| compound | space group | case | method | remark | result |
|---|---|---|---|---|---|
| Rb2MoBr5I | No. 107 | neutral vacant molybdenum site, periodic cell with 36 atoms | r2SCAN meta-GGA | - | density of states within about 0.4 eV of the Fermi level 0.320 states/eV per atom; spin polarisation near the Fermi level 74.61 %; net spin moment of the cell 6.002 μB; largest spin moment on one atom 1.660 μB |
| Zn2SnSiO6 | No. 5 | - | HSE06 hybrid DFT | - | calculated widest gap near the Fermi level 3.837 eV; calculated gap between filled and empty levels 3.837 eV |
| La3Pd2Pt2Ga4 | Immm | - | r2SCAN meta-GGA | - | volume 21.4 Å³/atom |
| Mn6Ge2P | P-62m | (10-10) surface, 21.9 Å film | HSE06 hybrid DFT | - | calculated band gap 0.00 eV |
| Ge2Si | P31m | Mn substituting for Si, 1 in 12 | SCAN+rVV10 | doubtful: the moment doesn't fit the electron count, so bands are partly filled on this k-mesh | calculated gap between filled and empty levels 0.000 eV |
| BaCaLaNbO6 | Cm | - | DFT (PBEsol) | - | volume 14.9 Å³/atom |
| Hf5ZrTi2N4 (hafnium zirconium titanium nitride) | No. 1 | fluorine at the nitrogen position (next to 3 Hf, 2 Ti and 1 Zr), substitution level 1/12 | r2SCAN meta-GGA | - | substitution energy 0.70 eV |
| V3GaO8 (vanadium gallium oxide) | No. 8 | - | DFT (PBEsol) | - | bulk modulus 191 GPa |
| Nb2V5Mo5 | C2/m | neutral Mo-on-Nb antisite, 36-atom cell | v2-sregTM | - | density of states within about 0.4 eV of the Fermi level 0.903 states/eV per atom |
| Ca-Rh-Ni-Ga compound Ca2Rh3NiGa4 | No. 115 | neutral vacant gallium site (site 2 of 3), periodic cell with 30 atoms | r2SCAN meta-GGA | - | mean outward shift of the defect site's first shell of neighbours -0.182 Å; largest shift of a host atom 0.183 Å |
| Sr-Mg-Rh compound SrMg2Rh | No. 160 | neutral rhodium-on-magnesium antisite defect (site 2 of 2), 32-site supercell, all Δμ = 0 relative to the elemental phases | r²SCAN-L | doubtful: it includes the strain energy of another functional's geometry | formation energy 0.33 eV |
| Fe-Pt-Ni compound FePt2Ni | - | (100)-oriented film, ca. 9 Å thick, outermost iron exchanged for cobalt | DFT (PBEsol) | - | density of states within about 0.2 eV of the Fermi level 1.303 states/eV per atom; spin polarisation near the Fermi level -51.07 %; largest spin moment on one atom 3.062 μB |
| Ge2SnCl4F4 | No. 12 | - | MACE-MPA-0 (machine-learned potential) | doubtful: it includes the strain energy of another functional's geometry | energy of mixing from Ge2SnF8 and Ge2SnCl8 in the C2/m structure -15.69 meV/atom |
| MoCo3Si5 (molybdenum cobalt silicide) | No. 119 | - | DFT-LDA | - | density of states within about 0.4 eV of the Fermi level 0.306 states/eV per atom |
| Y3PtAl3Ge2 (yttrium platinum aluminum germanide) | No. 189 | - | r2SCAN meta-GGA | - | density of states within about 0.4 eV of the Fermi level 0.379 states/eV per atom |
| EuIrAl4Si2 (europium iridium aluminum silicide) | No. 123 | lanthanum at the europium position, substitution level 1/4 | DFT (PBEsol) | - | substitution energy -0.33 eV |
| Rh-Co compound RhCo | No. 141 | (100) slab, 3.6 Å thick film | DFT-LDA | - | net magnetic moment 1.36 μB/atom |
| Sc4GaAl2N7 (scandium gallium aluminum nitride) | No. 8 | neutral vacant scandium site (site 1 of 4), periodic cell with 28 atoms | MVS | doubtful: the moment doesn't fit the electron count, so bands are partly filled on this k-mesh | net spin moment of the cell 1.805 μB; largest spin moment on one atom 0.302 μB |
| Ca2Ir2In | P4/mbm | (100) surface, 10.3 Å film | r²SCAN+SOC | - | work function 2.91 eV |
| RuNbO4 | P-421m | - | DFT (PBEsol) | - | density of states within about 0.4 eV of the Fermi level 0.352 states/eV per atom |
| InAl2Ga2Sb5 | Imm2 | - | GW (G₀W₀@r²SCAN) | - | calculated band gap 1.25 eV |
| YSI | No. 59 | isolated sheet, 2-layer-thick film | DFT-LDA | - | mean electron effective mass 0.53 m_e |
| InB4Sb5 | No. 8 | neutral vacant boron site (site 1 of 2), 30-site supercell, all Δμ = 0 relative to the elemental phases | PET-OMat-S (machine-learned potential) | doubtful | formation energy -0.50 eV |
| Cd3Hg2S4Te | Imm2 | - | Stillinger-Weber (force field) | - | lowest optical phonon at the zone centre (negative if imaginary) 44.26 cm⁻¹ |
| MoCo5Pt6 | Immm | - | DFT (PBEsol) | - | lowest optical phonon at the zone centre (negative if imaginary) 90.82 cm⁻¹ |
| Y2Ge3N4O3 | No. 113 | - | MACE-MPA-0 (machine-learned potential) | without LO-TO splitting | highest zone-center phonon frequency 855 cm-1 |
| Hf2TaSi2 (hafnium tantalum silicide) | No. 127 | - | DFT (PBEsol) | - | bulk modulus 175 GPa |
| PtGaSi | P4/nmm | (100) surface, 10.2 Å film | HISS | doubtful | density of states within about 0.2 eV of the Fermi level 0.328 states/eV per atom |
| YSc2Al | P4mm | (110) surface, 9.4 Å film | HSEsol | - | calculated band gap 0.00 eV |
| La-Pd-Ga compound La2PdGa | No. 123 | (110) slab, 10.3 Å thick film | DFT-LDA | doubtful | density of states within about 0.2 eV of the Fermi level 0.866 states/eV per atom |
| Pd-Cu-Sn compound PdCuSn | No. 139 | (001) slab, 13.5 Å thick film | r²SCAN+SOC | - | work function 4.63 eV |
| Nb-W-Ru-Cu compound Nb4W2RuCu | No. 166 | neutral vacant niobium site (next to 3 Cu, 1 Ru and 4 W), 32-site supercell, all Δμ = 0 relative to the elemental phases | r²SCAN+SOC | doubtful: it includes the strain energy of another functional's geometry | formation energy 3.54 eV |